Calculated properties

Q: What does r2SCAN give for an O atom (bonded to 3 Ga; 3.38 Å from the defect) at interstitial H (charge -1; as H on metal; nearest metals Ga at 1.6 Å, Zn at 2.0 Å, Zn at 2.4 Å, Ga at 3.1 Å and Zn at 3.1 Å) in amorphous InGaZnO4 (cooled at 3 K/ps) (remark: not checked against measurements; a learned potential made the glass; usually not the lowest form at this charge; without the cell's charged background, about 0.2 eV higher per unit of positive charge; with the core hole its sign may differ)?
A: The O 1s binding energy shift in the initial-state approximation, relative to the O mean in the pristine film is -0.04 eV and the initial-state ΔBE(O 1s) vs. the same atom without the defect is -0.24 eV.